Simulation summary

Mn₂AlSb in P2₁, #4, (100)-plane biaxial strain: +1.6%, cell clamped out of plane | PET-OMat-S (machine-learned potential) | energy relative to the unstrained cell: 6.458 meV/atom | mean in-plane stress, positive in tension: 3.884 GPa